Compound, Case, Method, Remark, Initial-state O 1s binding-energy shift (relative to its element's mean in the defect-free film) [eV], Initial-state O 1s binding-energy shift (relative to the same atom without the defect) [eV]
amorphous phase of InGaZnO4 (3 K/ps quench), "O atom (bonded to 2 Ga and 2 Zn; 3.22 Å from the defect) at an O vacancy (charge +2; the missing O was bonded to 2 In, 1 Ga and 1 Zn; nearest metals In at 2.3 Å, Zn at 2.4 Å, In at 2.4 Å, Ga at 2.7 Å and Zn at 3.2 Å)", r²SCAN, "not checked against measurements; a learned potential made the glass; without the cell's charged background, about 0.2 eV higher per unit of positive charge; with the core hole its sign may differ", 0.86, 0.44